Computed values

We ran r2SCAN + T-matrix and Boltzmann transport on a gadolinium substitutional on zinc in IGZO [R3m, rhombohedral] (ordered cell, q = +1, no phonon-electron scattering, isotropic average) (remark: this method missed its lab check on dopants that give free carriers; the defect's scattering is probably a little low; the real, disordered material conducts heat much less well) and found that its defect concentration n$_d$ that lowers κ$_L$ by 10% at 300 K is 1.3e+19 cm⁻³ and its defect concentration n$_d$ that lowers κ$_L$ by 50% at 300 K is 3.1e+20 cm⁻³.
We ran PBEsol (partly with r2SCAN force constants) + T-matrix and Boltzmann transport on an antimony substitutional on tellurium in cubic zinc telluride (defect charge -1, carrier-phonon scattering not included) (remark: the same calculation in r2SCAN missed its lab check on dopants that give free carriers; the defect's scattering is probably a little low; the change in the bonds probably reaches beyond the atoms calculated) and found that its defect concentration n$_d$ that lowers κ$_L$ by 10% at 300 K is 1.9e+20 cm⁻³.
When interstitial Si in BN [F-43m] (charge +2, no free-carrier scattering) is calculated with r2SCAN + T-matrix and Boltzmann transport (remark: this method missed its lab check on dopants that give free carriers; the defect's scattering is probably a little low), the defect concentration n$_d$ that lowers κ$_L$ by 10% at 300 K is 1.8e+18 cm⁻³ and the defect concentration n$_d$ that lowers κ$_L$ by 50% at 300 K is 2.6e+19 cm⁻³.
When a calcium substitutional on carbon in 4H-carborundum (4H host, Ca at a hexagonal C site (off-site relaxed), charge +3, 1 unpaired electron, without free-carrier scattering, averaged over all directions) is calculated with r2SCAN + T-matrix and Boltzmann transport (remark: this method missed its lab check on dopants that give free carriers; the defect's scattering is probably a little low; leaves out scattering by the defect's spin or reorientation; may not be converged in the phonon mesh; rough, as its electronic state depends on the k-points), the defect concentration n$_d$ that lowers κ$_L$ by 10% at 300 K is 2.1e+18 cm⁻³ and the defect concentration n$_d$ that lowers κ$_L$ by 50% at 300 K is 3.2e+19 cm⁻³.